r²SCAN gives Hf4NiPt3 (space group Pm) a states at Fermi level with spin-orbit coupling of 0.60 per eV per atom and a cohesive energy with spin-orbit coupling of 6.53 eV/atom.